4H-silicon carbide, Ti–S complex (Ti$_{\mathrm{Si}}$–S$_{\mathrm{C}}$), 4H polytype, charge +1, spin 1/2, on the quasi-cubic site of C and the quasi-cubic site of Si, about Cs symmetry, nucleus: C with 3 Si at 1.83 to 1.87 Å and 1 Ti at 1.97 Å, 1.97 Å from the atom with the most spin by r2SCAN on HSE06 geometries (remark: not fully relaxed) -> net spin within the atom's Voronoi cell -0.012 electrons
monoclinic HfO2 (space group P21/c), C on O's site next to Lu on Hf's site, charge +2, spin 1/2, on the O site with 3 Hf at a mean 2.08 Å, about C1 symmetry, nucleus: Hf with 6 O at 2.03 to 2.28 Å and 1 C at 2.50 Å, 2.5 Å from the atom with the most spin by r2SCAN on HSE06 geometries -> net spin within the atom's Voronoi cell 0.051 electrons